{"formula": "BaLa2PdO5", "sg": "P4/mbm", "xc": "r2SCAN shifted to the HSE06 gap", "ordinary refractive index at 589 nm": 2.20, "c-axis refractive index at 589 nm": 2.25}
{"formula": "Sc3Co4P4", "sg": "Immm", "xc": "DFT-r2SCAN", "C44 [GPa]": 121, "C55 [GPa]": 120, "C66 [GPa]": 113}